Computed values

- monoclinic Pb2SnHgTe4 [P2/m, No. 10]: vdW-DF2 DOS near EF (about ±0.4 eV) 0.272 states/eV per atom
- tetragonal Ba2MnO4 [I4/mmm, No. 139], Cs incorporated on the Ba sublattice, 1 out of 10: r²SCAN (remark: not the ground state) DOS near EF (about ±0.4 eV) 0.410 states/eV per atom, spin polarization near the Fermi level 43.23 %, cell spin magnetic moment 14.02 μB, maximum atom-resolved spin moment 2.552 μB
- rhombohedral Zr6InC [R-3, No. 148]: GGA-PBEsol DOS near EF (about ±0.4 eV) 0.995 states/eV per atom
- rhombohedral InB4N4P [R3m, No. 160], neutral N on the P site, 40-atom supercell: GGA-PBEsol DOS near EF (about ±0.4 eV) 0.154 states/eV per atom
- cubic YScIr6B [F-43m, No. 216]: r2SCAN+rVV10 DOS near EF (about ±0.4 eV) 0.456 states/eV per atom
- orthorhombic HfMoO4 [Cmmm, No. 65], neutral Hf vacancy, 24-atom supercell: PBEsol+SOC DOS near EF (about ±0.4 eV) 0.234 states/eV per atom, cell spin magnetic moment 3.993 μB, maximum atom-resolved spin moment 0.906 μB, highest atom-resolved orbital moment mL in absolute value 0.056 μB
- rhombohedral MgLaAu4Zn2 [R-3m, No. 166]: HSE DOS near EF (about ±0.4 eV) 0.371 states/eV per atom
- SrMgAl2Si2 [P-3m1]: MS2 DOS near EF (about ±0.4 eV) 0.280 states/eV per atom
- MgPd2Ga [Fm-3m]: WC DOS near EF (about ±0.4 eV) 0.399 states/eV per atom
- orthorhombic Mo4MnB2Si [Fmmm, No. 69]: GGA-PBEsol (remark: not the ground state) DOS near EF (about ±0.4 eV) 0.639 states/eV per atom, spin polarization near the Fermi level 13.34 %, maximum atom-resolved spin moment 1.867 μB
- tetragonal TaPd6Al [P4/mmm, No. 123], neutral O interstitial, 32-atom supercell: SOGGA11 DOS near EF (about ±0.4 eV) 0.315 states/eV per atom
- tetragonal Zr4GaSi [I422, No. 97]: r²SCAN DOS near EF (about ±0.4 eV) 0.764 states/eV per atom, arithmetic mean of the Voigt and Reuss shear moduli 79.33 GPa, E_VRH 195.1 GPa, second-order elastic constant C11 198.7 GPa, second-order elastic constant C12 73.10 GPa, second-order elastic constant C13 79.40 GPa